Crystal, Symmetry, System, Method, Remark, Result
Bi5Se8, "F-43m, no. 216", -, r²SCAN+rVV10, -, bulk modulus 31 GPa
HfBe5, P6/mmm, (30-31) surface, DFT (r2SCAN), -, γ_surf 2.87 J/m^2
ZrSe2S, P21/m, (001) surface, the study of adsorption in HSE06+D4 (starting from r²SCAN+rVV10's structures), -, CO adsorption energy (HSE06+D4) -0.13 eV
Ba6Ga7O16, I-43d, (100) surface, DFT (r2SCAN), "on the BaO2 side of (100), C next to Ba, H to O", dissociative chemisorption energy of CH4 with fragments on neighbouring sites at the r²SCAN level 0.45 eV
Sr3Ge2B6O16, "P-1, no. 2", -, hybrid DFT (HSE06), -, theoretical band gap 6.56 eV
Mn3InC, "Pm-3m, no. 221", -, DFT (r2SCAN), the magnetic order is undecided, maximum magnetic moment on an individual atom 3.19 μB; magnetization 0.00 T; magnitude of the spin polarization at the Fermi level 0.00 %; min(E_non-FM) − EFM -1 meV per magnetic atom
MnZrO3, R3c, -, hybrid DFT (HSE06), -, ΔHf -2.90 eV atom⁻¹
KHo2CuSe4, "Cmcm, no. 63", -, DFT (r2SCAN), -, crystallographic density Dx 6.16 g cm⁻³; formation energy with respect to competing phases -13 meV/atom
rock salt ScAs, -, -, DFT (PBEsol), -, average surface energy γ_avg of the Wulff particle 0.793 J/m^2; largest {hkl} Wulff area fraction 100 %; Wulff shape flatness 1; elongation of the Wulff polyhedron 1; Wulff shape sphericity Ψ 0.81; formation energy ΔEf for a 5 nm crystallite -1.275 eV atom⁻¹
MgCrO4, "C2/m, no. 12", -, DFT (r2SCAN), -, high-frequency dielectric constant ε∞ (r2SCAN) 3.38
Ba5Bi2O2, "P4/mmm, no. 123", -, r²SCAN+rVV10, -, ΔHf -1.93 eV atom⁻¹
Y4C7, "P2_1/c, no. 14", Mg interstitial (Mg_i), "the study of a defect (r²SCAN, against HSE06's band edges)", -, "energy of formation of the defect with the Fermi energy at the gap centre, in the growth limit that favours it 1.61 eV; midgap interstitial formation energy E_form relative to the elemental phase 1.61 eV"
Ca6AuIn2, "P4_2/mnm, no. 136", -, DFT (r2SCAN), -, crystallographic density Dx 3.95 g cm⁻³; formation energy with respect to competing phases 17 meV/atom; crystal binding energy relative to isolated atoms 2.83 eV atom⁻¹; Fermi-level density of states 0.33 per eV per atom
YPdAu2, Pmmn, -, DFT (r2SCAN), -, shear modulus 41 GPa; elastic modulus 111 GPa
Pt7Ga, "Fm-3m, no. 225", -, DFT (r2SCAN), -, atomic volume 15.1 Å³/atom
Ba24RhV7O40, "I-4m2, no. 119", -, r²SCAN+U, -, maximum magnetic moment on an individual atom 1.88 μB; magnetization 0.09 T